Calculated properties

formula, space group, functional, remark, average volume per atom [Å³ per atom]
Pd1 Pt1 Sn1, P21/m, PET-OMat-S (machine-learned potential), -, 17.9
RhPt3, P4/mmm, r2SCAN, -, 14.9
Au4 Ca1 In2 Mg1, C2/m, PET-OMat-S (machine-learned potential), doubtful, 20.8
Ir1 P1 S3 Se1, C2/m, rVV10, -, 21.4
AgAuHg2S2, P-1, PBEsol, -, 22.9
Pt1 Rh2 Sc3, P4/mmm, SevenNet-0 (machine-learned potential), -, 17.3
Ga1 Pt2 Sb1 Zr2, I-42d, r2SCAN, -, 20.7
Cu2 O3 Sr1, Pmmn, PBEsol, -, 13.1
Sr4MgZnAs4, Cm, PBEsol, -, 27.3
Mo1 S8 Ta2 W1, Pmm2, LDA, -, 17.6
ErRu2Sn, I4/mmm, r2SCAN, -, 17.4
Mo6C2AsP, Amm2, r²SCAN+D3(BJ)-ATM, -, 13.1
Pt1 Si2 Zr1, Cmcm, MACE-MPA-0 (machine-learned potential), -, 16.6
Ba4 Ca3 Ge4 Mg1, Pm, HSE06, -, 32.4
As4 Hf4 Ir3 Rh1, P-43m, LDA, -, 18.1
Ta2V4FeIr, Pm, r2SCAN, -, 14.2